Compound & Space group & Method & Calculated band gap [eV] \\
\hline
zinc-blende ZnPo & - & B3LYP & 0.40 \\
Cs3Mo15Te17 & P63/m & DFT (r2SCAN) & 0.00 \\
Mg5CdS6 & C2/m & hybrid DFT (HSE06) & 3.08 \\
Bi2O2Se & I4/mmm & QSGW & 1.39 \\